Simulation summary

Task: estimate the r2SCAN result for rhombohedral TiGaO3 (R-3) (remark: without LO-TO splitting).
Answer: highest zone-center phonon frequency 675 cm⁻¹

Task: estimate the r2SCAN result for rhombohedral C5P4 (R3c).
Answer: hole mass (harmonic mean over directions) 1.366 m_e

Task: estimate the r2SCAN result for monoclinic ordered Sc0.25In0.25Al0.5N (Cm).
Answer: formation energy -1.09 eV per atom

Task: estimate the SevenNet-l3i5 (machine-learned potential) result for tetragonal AgZnAsO4 (I-4).
Answer: formation energy -1.07 eV per atom

Q: What does PBEsol give for ScZnIn (F-43m)?
A: The density of states within about 0.2 eV of the Fermi level is 0.242 states/eV per atom, the mean Fermi velocity is 3.873 10⁵ m/s, the shear modulus (Hill average) is 45.51 GPa, the Young's modulus (Hill average) is 113.6 GPa, the elastic constant C11 is 132.9 GPa and the elastic constant C12 is 46.07 GPa.

Q: What does SevenNet-0 (machine-learned potential) give for orthorhombic Sc2ZnAl (Pmma)?
A: The lowest optical phonon at the zone centre (negative if imaginary) is 23.77 cm⁻¹.

Task: estimate the PBEsol result for SnSi2 (I41/amd) (-1.5% biaxial strain in the (001) plane).
Answer: volume 24.0 Å³ per atom

Q: What does HSE06 give for Ba3Sn2O7 (Cmmm)?
A: The calculated smallest direct gap is 3.577 eV.